First-principles data

o-hafnium dioxide (space group Pca21), Zr_Hf-Ti_Hf, charge -2, spin 1, about C1 symmetry, nucleus: O with 1 Zr at 2.03 Å, 1 Hf at 2.04 Å and 1 Ti at 2.15 Å, 2.15 Å from the atom with the most spin; HSE06 (remark: the electron may be partly the host's own); Fermi contact hyperfine coupling a_iso of ¹⁷O 3.80 MHz; ¹⁷O dipolar hyperfine coupling T (A∥ = a_iso + 2T) -0.27 MHz; integrated spin magnetization in the atom's Voronoi volume 0.033 electrons; atomic s spin population ρs (PAW sphere) -0.001 electrons; net p-electron spin within the atom's projector augmented-wave sphere -0.005 electrons